CsRbNpCl6 (P-31c) | r2SCAN+rVV10 | magnetic moment on the neptunium atom 2.86 μ_B
Mg6MnFeO8 (P4/mmm) | r2SCAN+U | energy above hull (E_hull) 27 meV/atom | ρ 4.11 g/cm³
Na2ScNpTe4 (P2/m) | r2SCAN+rVV10 | calculated band gap Eg 0.8 eV
Sc2CrNpO8 (Cmmm) | r2SCAN shifted to the HSE06 gap | RI (long-wavelength limit) 2.30 | ε_inf 5.27 | refractive index at 589 nm 2.41 | birefringence Δn at long wavelengths 0.343 | refractive-index anisotropy at 589 nm 0.443 | direct optical absorption onset E_onset at 1 μm⁻¹ 2.81 eV
Li7CmO6 (P1) | r2SCAN | electron effective mass at 4° from the c axis 2.9 m_e | effective mass of electrons (25° from the normal to the a–c plane) 8.2 m_e | electron effective mass along an axis tilted 17 degrees from [11−1] 25 m_e
Cs3AlTe3 (P2_1/c) | r2SCAN+rVV10 | ΔEf -1.2 eV per atom
C5H6O6U (P2_1/c) | r2SCAN+rVV10 shifted to the HSE06 gap | n(589 nm) at 37° from c 1.70 | refractive index for 589 nm light polarised at an angle of 38° to the a-axis 1.72 | real part of the refractive index for E ∥ b at 589 nm 1.75
PtV2Te6 (C2/m) | r2SCAN+rVV10 | Pt-5d N(EF) per eV per Pt atom 0.093 | V-3d N(EF) per eV per V atom 1.57 | Te-5s N(EF) per eV per Te atom 0.009 | Te-5p N(EF) per eV per Te atom 0.35
PbSe (P63mc) | r2SCAN+rVV10 | elastic constant C11 61.9 GPa | elastic constant C12 30.8 GPa | elastic constant C13 23.4 GPa | elastic constant C33 45.5 GPa | elastic constant C44 30.4 GPa
RbNb4O6 (P4/mmm) | r2SCAN | cell volume per atom 13 Å^3/atom
NiPtTeO6 (P4_2nm) | r2SCAN+U | effective mass of holes in the a–b plane 7.7 m_e | effective mass of holes in the c direction 4.9 m_e
Ba3Ga2SnSi (Imm2) | r2SCAN | Sn 5s orbital occupancy per atom 1.5 | occupied Sn 5s band center relative to the Fermi level -7.08 eV | Sn 5p orbital occupancy per atom 3.6 | occupied Sn 5p band center relative to the Fermi level -1.75 eV | Si 3p orbital occupancy per atom 3.6 | occupied Si 3p band center relative to the Fermi level -1.74 eV
BaHfSe3 (P6_3/mmc) | r2SCAN+rVV10 (remark: elastically unstable) | ρ 6.55 g/cm³
Ba11W4O23 (P1) | r2SCAN | W–O nearest-neighbor distance 1.82 Å | Ba–O nearest-neighbor distance 2.51 Å
PdAu3Ga2 (C2/m) | r2SCAN | real permittivity ε′ at 633 nm -16 | ε″(633 nm) 18
Fe(CF3SO3)2·6H2O (P-1) | HSE06 | max abs(m) in Fe atomic spheres 3.51 μ_B
BaPt6Ga12 (R-3m) | r2SCAN | Pt–Ga nearest-neighbor distance 2.52 Å | Ba–Ga nearest-neighbor distance 3.32 Å
V3Ni4Pt (I4/mmm) | r2SCAN | DOS at the Fermi level 0.91 per eV per atom
Mg5NiPd6 (Immm) | r2SCAN | magnetic moment on the nickel atom 0.71 μ_B
RbHoO2 (R-3m) | r2SCAN (remark: 4f levels left out) | slope of Eg versus pressure 9.5 meV/GPa | calculated slope of Eg versus the natural logarithm of volume -0.86 eV | calculated direct band gap deformation potential ∂Eg,dir/∂ln V -0.23 eV | bulk modulus (K) 90.4 GPa
CsGdCl4 (P-1) | r2SCAN+rVV10 | largest local spin moment inside an integration sphere 6.95 μ_B
CaIn2SnBi2 (Pmc2_1) | r2SCAN+rVV10 | cell volume per atom 30 Å^3/atom
Rb2SrZn2O4 (C2/m) | r2SCAN | CBM effective mass 0.37 m_e
CsBiBe2Cl8 (R-3) | r2SCAN+rVV10 | cell volume per atom 26 Å^3/atom